## dissociation of adsorbed CH2 into adsorbed CH and H on Ru(10-15)
RPBE//rev-vdW-DF2 results
transition-state energy relative to the adsorbed reactant: 0.30 eV

## clean Mo(110) surface, inhibitor layer of chlorotrimethylsilane (bound by SiMe3Cl → SiC3H9* + Cl*), 1.54 nm² cell, 0.7 molecules per nm²
r2SCAN+rVV10 results
remark: its electronic state is in doubt
van der Waals surface coverage: 0.28
widest opening diameter: 7.9 Å
average layer height above the surface, taken at the molecules' uppermost atoms: 3.5 Å

## Si-terminated MoSi2(10-11) slab (hexagonal bulk structure) with MoBr2 adsorbed
rev-vdW-DF2 results
remark: this method missed its lab check; some starts fell apart, so it may be short-lived
formation energy relative to Mo(s), HBr(g) and H2(g): -2.21 eV

## the aqueous cleavage of the Ga-As bond of Ga(OH)2(H2O)-AsH2 (a cluster model of GaAs) by H3PO4, 1 further explicit water, etchant at 1 mol/L, a path on which the metal first binds the new group
LC-ωPBE-D3(BJ)/SMD//B3LYP-D4 results
remark: this method missed its lab check; includes the metal's uptake of water; the metal may hold too few waters
Gibbs free energy change at 25 °C from the separated reactants to transition state 1 (Ga-O bond-forming step): 10.3 kJ/mol
ΔG of the first intermediate (bond unbroken, new non-aqua ligand on the metal) vs. separated reactants at 25 °C: -37.6 kJ/mol
ΔG(TS2, 2 H transfers) vs. separated reactants at 25 °C: 11.5 kJ/mol
free energy of intermediate 2, with the bond unbroken and a new non-aqua ligand on the metal centre, relative to the isolated reactants at 25 °C: -20.3 kJ/mol
Gibbs free energy change from the separated reactants to the product complex at 25 °C: -31.9 kJ/mol